crystal; space group; system; method; remark; result
aqueous [MgF(OH)(H2O)4] complex; -; singlet with a distorted octahedral ligand arrangement; ωB97M-V/SMD//B3LYP-D4 with no outer waters; -; "intrinsic atomic orbital charge on Mg 1.66 e; intrinsic atomic orbital charge on the F ligand -0.92 e; mean intrinsic atomic orbital charge per water ligand 0.02 e; intrinsic atomic orbital charge on the hydroxide ligand -0.82 e; intrinsic atomic orbital charge on the most positive H 0.429 e"
amorphous SiO2 with 4.1 OH per 100 Å² of surface; -; "reaction O-[C4H12NSi]* + Zr(NMe2)4 → O-Zr(NMe2)3* + [C4H12NSi]NMe2 (Zr(NMe2)4 = tetrakis(dimethylamido)zirconium) at a full inhibitor layer of bis(dimethylamino)dimethylsilane (bound by SiMe2(NMe2)2 + H* → SiC4H12N* + C2H7N; 2.1 per nm²), less one molecule per cell,, 10 Pa gas pressure, 1.45 nm² cell"; transition-state theory on rev-vdW-DF2//r²SCAN+rVV10; "not checked against measurements; one patch of a glass that a learned potential made; the reference layer relaxed to a lower form; the slab has a lower form; with estimated vibrations"; "log10 of the net rate per site in s⁻¹, ignoring competing reactions (150 °C) -15.8; log10 of the net rate per site in s⁻¹, ignoring competing reactions (250 °C) -13.8; log10 of the net rate per site in s⁻¹, ignoring competing reactions (350 °C) -12.4"
Si2N2O; Cmc21; Al on Si's site, charge +1, spin 1, about C1 symmetry, nucleus: O with 2 Si at 1.61 to 1.64 Å, 2.71 Å from the atom with the most spin; PBEsol on HSE06 geometries; -; "isotropic ¹⁷O hyperfine coupling a -1.07 MHz; axial ¹⁷O hyperfine coupling b (A∥ = a + 2b) -3.08 MHz; quadrupole coupling eQVzz/h of ¹⁷O -4.96 MHz; net spin on the atom (in its Voronoi cell) 0.037 electrons"
reaction MoH2Cp2* + H* → MoH2(Cp)* + CpH* on Mo(110); -; -; optB88-vdW//rev-vdW-DF2; "the same calculation in rev-vdW-DF2 missed its lab check; the saddle is only one stage's, and another may be higher; a lower minimum lies just before the saddle; DFT didn't follow the whole path; the top lies below the separated reactants or products"; activation barrier from the separately adsorbed reactants -0.34 eV
reaction SiF2I* → SiFI* + F* on Si-terminated ZrSi2(021) (axes c < a < b); -; -; rev-vdW-DF2; not checked against measurements; reaction energy (each species adsorbed separately) -0.18 eV
a-In–Ga–Zn–O with cation ratio In:Ga:Zn = 2:1:1; -; "In atom (bonded to 5 O; 2.67 Å from the defect) at an O vacancy holding one H (charge +1; as H on metal; the missing O was bonded to 3 In and 1 Zn; nearest metals In at 1.9 Å, In at 2.5 Å, Zn at 2.6 Å, In at 2.7 Å and In at 3.3 Å)"; r²SCAN; "such values missed their lab check, which had only other elements; a learned potential made the glass; includes a lasting rearrangement of the glass"; "quadrupole coupling C_Q of ¹¹⁵In 253 MHz; field-gradient asymmetry η 0.18"
orthorhombic Ni2Si; No. 62; Vac_{Ni} defect, Wyckoff 4c site of Ni, shortest interatomic distance 2.32 Å (to Si); r²SCAN; -; "relaxation volume (192-site supercell) -3.3 Å³; distance from the vacant site to the nearest Si atom 2.22 Å"
gas-phase bond cleavage in TaO2I⁻ yielding TaO2 + I⁻; -; -; ωB97M-V//ωB97X-D3(BJ); not checked against measurements; dissociation energy at 0 K 3.06 eV
cubic OsAl; No. 221; interstitial Cl (Cl_{i}) diffusion; PBEsol on rescaled r²SCAN geometries; "not checked against measurements; the small cell strains the saddle, raising its energy; the barrier differs much at the rougher settings that chose the path"; "migration barrier for diffusion in three dimensions (without zero-point energy) 1.00 eV; migration barrier for diffusion in three dimensions (with zero-point energy from r2SCAN) 0.99 eV"
gaseous PdOBr; -; name: bromooxopalladium; CCSD(T)//ωB97X-D3(BJ); not checked against measurements; "vertical ionization energy 10.11 eV; vertical electron affinity 3.39 eV; adiabatic electron affinity 3.46 eV; anion vertical detachment energy 3.53 eV"
monoclinic HfO2; No. 14; Si_{Hf}–Vac_{Hf}, at the global minimum of its migration energy profile; HSE06; "a rival form or path lies close; not checked against measurements"; "lowest principal value of the elastic dipole (positive if it expands the crystal) (charge -4, Fermi level at the valence band top) 4.5 eV; middle principal value of the elastic dipole (positive if it expands the crystal) (charge -4, Fermi level at the valence band top) 7.8 eV; highest principal value of the elastic dipole (positive if it expands the crystal) (charge -4, Fermi level at the valence band top) 23.8 eV"
cubic AuAl2; No. 225; Au_{Al} defect; RPBE + dilute-defect thermodynamics with r²SCAN vibrations; not checked against measurements; "log10 of the equilibrium concentration per lattice site at 400 °C (stoichiometric crystal) -8.3; log10 of the equilibrium concentration per lattice site at 400 °C (0.2 at.% excess Al) -13.8; log10 of the equilibrium concentration per lattice site at 400 °C (0.2 at.% excess Au) -2.7"
cubic BN; No. 216; Mg_{i} defect, +2 charge state, 1 × 10²⁰ defects per cm³, at 300 K within the relaxation time approximation, excluding scattering by free carriers; HSE06 (partly with r²SCAN force constants) + T-matrix and Boltzmann transport; "the same calculation in r2SCAN missed its lab check on dopants that give free carriers; the defect's scattering is probably a little low; from a small supercell, whose images affect the defect strongly"; "phonon frequency (below which 50% of the heat is carried) 4.9 THz; phonon mean free path (below which 50% of the heat is carried) 920 nm"
diamond(111), with one H on each top C atom; -; reaction C-H* + HfCl4 → C-HfCl3* + HCl (ligand exchange on a hydrogen-ended surface), periodic surface cell, 0.88 nm²; transition-state theory on r²SCAN+rVV10; not checked against measurements; "log10 of the rate of crossing the barrier in s⁻¹ (from the gas at 1 Torr, per free site, 100 °C) -42.5; log10 of the rate of crossing the barrier in s⁻¹ (from the gas at 1 Torr, per free site, 200 °C) -33.3; log10 of the rate of crossing the barrier in s⁻¹ (from the gas at 1 Torr, per free site, 300 °C) -27.3; log10 of the rate of crossing the barrier in s⁻¹ (from the gas at 1 Torr, per free site, 400 °C) -23.1; log10 of the rate constant of crossing the barrier in s⁻¹ (from the adsorbed state, 100 °C) -35.7; log10 of the rate constant of crossing the barrier in s⁻¹ (from the adsorbed state, 200 °C) -25.6"
gas-phase reaction SiI3N(CH3)2 → SiIN(CH3)2 + I2; -; -; ωB97M-V//PBE0-D3(BJ); "this method missed its lab check on main-group barriers; the program warned about an electronic state"; activation enthalpy at 298 K (one step) 282.5 kJ/mol
amorphous InGaZnO4 with an O vacancy, quenched at a rate of 270 K/ps; -; mean across samples; HISS; "a learned potential made the glass; not checked against measurements"; long-range migration barrier from the deepest site (charge +2) 1.55 eV
decomposition of surface-bound CH2CHCCH to surface-bound CHCHCCH and hydrogen adatom on Ru(10-11); -; -; rev-vdW-DF2; not checked against measurements; reaction energy (each species adsorbed separately) -0.42 eV
orthorhombic Sr10Al4Si6O; No. 71; r²SCAN geometry, a < b < c setting; LAK; -; "product ρλ of resistivity and mean free path (constant mean free path, along a) 40.1 ×10⁻¹⁶ Ω m²; product ρλ of resistivity and mean free path (constant mean free path, along b) 2980 ×10⁻¹⁶ Ω m²; product ρλ of resistivity and mean free path (constant mean free path, along c) 2320 ×10⁻¹⁶ Ω m²; product ρλ of resistivity and mean free path (constant mean free path, from the conductivity's mean over directions) 117 ×10⁻¹⁶ Ω m²"
orthorhombic YPtAl; No. 62; r²SCAN geometry, b < a < c setting; PBEsol + Boltzmann transport with a constant mean free path; "the same calculation in r2SCAN missed its lab check; the mean Hall coefficient's sign depends on the scattering that is assumed"; "ordinary weak-field Hall coefficient at 295 K (negative if electron-like) (field along a) 0.257 ×10⁻¹⁰ m³/C; ordinary weak-field Hall coefficient at 295 K (negative if electron-like) (field along b) -2.75 ×10⁻¹⁰ m³/C; ordinary weak-field Hall coefficient at 295 K (negative if electron-like) (field along c) 1.53 ×10⁻¹⁰ m³/C; ordinary weak-field Hall coefficient at 295 K (negative if electron-like) (averaged over directions) -0.321 ×10⁻¹⁰ m³/C"
gaseous GaMe2(acac); -; acac: acetylacetonato; PBE0-D3(BJ); -; "Ga-C distance (centre to ligand) 1.951 Å; Ga-O distance (centre to ligand) 1.956 Å; intrinsic atomic orbital charge on the central Ga 1.02 e; Bader charge on the central Ga 1.56 e"
ScF3(100) at its fivefold site; -; reaction Sc* + 3 F* + PMe3(g) → Sc vacancy + ScF3(PMe3)(g) at a top Sc atom (originally bonded to 5 F), 1.62 nm^2 surface supercell; HSE06-D3(BJ)//r²SCAN+rVV10; "not checked against measurements; the vacancy's form may be peculiar to r2SCAN+rVV10"; overall reaction energy per atom removed 4.44 eV
oxygen vacancy (V_O) in amorphous indium gallium oxide with In:Ga = 1:2; -; 180-atom model no. 6, EF = E_CBM, chemical potential from ½O2; r²SCAN; "a learned potential made the glass; not checked against measurements; corrected for the glass's own relaxation"; lowest formation energy plus long-range migration barrier (charge +2) 3.94 eV
the gas-phase dissociative ionization e⁻ + SiMe2Cl → SiMeCl + CH3⁺ + 2 e⁻; -; -; PBE0-D3(BJ)//ωB97X-D3(BJ); not checked against measurements; thermochemical threshold energy at 0 K 12.53 eV
the reaction NiCp2(g) + 1/2 Si2H6(g) → NiSi(s) + 2 CpH(g) + 1/2 H2(g); -; -; ωB97M-V with measured sublimation enthalpies and rev-vdW-DF2's formation energy of the solid; this method missed its lab check; reaction enthalpy at 298 K -2.04 eV
a-In–Ga–Zn–O with cation ratio In:Ga:Zn = 5:1:3; -; "O atom (bonded to 3 In and 1 Zn; 2.74 Å from the defect) at interstitial H (charge +1; as a hydroxyl; nearest metals Zn at 2.4 Å, In at 2.7 Å, Ga at 2.8 Å, In at 2.8 Å and Zn at 3.0 Å)"; LAK on r²SCAN geometries; "such values missed their lab check; a learned potential made the glass"; quadrupole coupling C_Q of ¹⁷O -2.69 MHz
ZrSiO4; I41/amd; P migration by the interstitial mechanism, path: the lowest for long-range travel along one line, charge -1; DD-r²SCAN; "a rival form or path lies close; not checked against measurements"; "migration volume (positive if pressure raises the barrier) -0.7 Å³; slope of the migration barrier with tensile biaxial strain in the (001) plane -46 meV/%; slope of the migration barrier with tensile strain under uniaxial stress along [100] (minimum over orientations) -85 meV/%; slope of the migration barrier with tensile strain under uniaxial stress along [100] (maximum over orientations) 41 meV/%"
reaction Ta(N(CH3)2)5* → Ta(CH3NCH2)(N(CH3)2)4* + H* on Si-terminated TaSi2(10-12); -; -; harmonic transition-state theory on optB88-vdW//rev-vdW-DF2; "the same calculation in rev-vdW-DF2 missed its lab check on barriers; the barrier may be too low, as DFT didn't follow the whole path"; "log10 of the forward rate constant in s⁻¹ (200 °C) 9.8; log10 of the forward rate constant in s⁻¹ (300 °C) 10.5; log10 of the forward rate constant in s⁻¹ (400 °C) 11.0; log10 of the backward rate constant in s⁻¹ (300 °C, per site at unit coverages) 11.2; log10 of the reaction probability per collision from the gas (300 °C) 0.0"
monoclinic RhZn13; No. 12; DFT structure at the r2SCAN level, a axis longest and c shortest; r²SCAN + SOC + Boltzmann transport with a constant mean free path; not checked against measurements; "transverse orbital magnetoresistance Δρ/ρ (averaged over three axes, with field times mean free path at 100 T nm) 2.7 %; transverse orbital magnetoresistance Δρ/ρ (averaged over three axes, with field times mean free path at 1000 T nm) 52 %; longitudinal orbital magnetoresistance Δρ/ρ (averaged over three axes, with field times mean free path at 100 T nm) 1.2 %; longitudinal orbital magnetoresistance Δρ/ρ (averaged over three axes, with field times mean free path at 1000 T nm) 23 %"
Cl occupying the oxygen site in amorphous 1:4:1 In-Ga-Zn oxide; -; O site originally coordinated by two Zn (1.96, 1.98 Å), one Ga (2.02 Å) and one In (2.17 Å); r²SCAN; "a learned potential made the glass; not checked against measurements; one site in one model; in a larger cell the conduction band may take its electrons"; transition level below conduction band (+1/-1) -0.76 eV
gas-phase ion-pair formation e⁻ + (CF3)2C=CH2 → CF3CCH2⁻ + CF3⁺ + e⁻; -; parent molecule: hexafluoroisobutene; PBE0-D3(BJ)//ωB97X-D3(BJ); not checked against measurements; thermochemical threshold energy at 0 K 11.67 eV
amorphous Al2O3 with 7.2 OH per nm²; -; Ga atom (bonded to 3 C, and to O of the surface) of intact adsorbed GaMe3, coverage 0.90 per nm²; HSE06 ΔSCF on r²SCAN+rVV10 geometries; "not checked against measurements; one small patch, and a learned potential made the glass; the surface is metastable, as it has a lower form; a bond of the surface opens"; core-level Ga 2p3/2 binding-energy shift (relative to Ga bonded to 3 C in gaseous GaMe3) -2.21 eV
hexagonal YPdZn; No. 189; DFT-r2SCAN optimised crystal structure; HSE06 + Boltzmann transport with a constant relaxation time; "the same calculation in r2SCAN missed its lab check on Hall coefficients for a constant mean free path; a component's sign depends on the scattering that is assumed; so anisotropic that a polycrystal's value can lie far from the mean"; "ordinary weak-field Hall coefficient at 295 K (negative if electron-like) (field along a) -1.66 ×10⁻¹⁰ m³/C; ordinary weak-field Hall coefficient at 295 K (negative if electron-like) (field along c) -7.85 ×10⁻¹⁰ m³/C; ordinary weak-field Hall coefficient at 295 K (negative if electron-like) (averaged over directions) -3.72 ×10⁻¹⁰ m³/C"